DFT results

r2SCAN+rVV10 predicts that monoclinic ThPO (C2/m) has a heat of formation of -2.48 eV/atom.